Simulation summary

PBEsol ΔSCF on r²SCAN geometries run on beta-Si3N4, defect pair of a phosphorus atom occupying a silicon lattice site and an interstitial oxygen atom, charge -1, atom: P with 1 O at 1.49 Å and 3 N at 1.66 to 1.69 Å, part of the defect (remark: such values missed their lab check, which had only other elements) finished: core-level P 2p binding-energy shift (relative to P on Si's site at charge +1) = -1.70 eV
HSE06 ΔSCF on r²SCAN geometries run on InP, phosphorus-site vacancy, charge +1, atom: P with 4 In at 2.52 to 2.59 Å, 4.2 Å from the defect (remark: such values missed their lab check, which had only other elements; one k-point can split like atoms by about 0.3 eV) finished: core-level P 2p binding-energy shift (relative to the perfect crystal) = 0.38 eV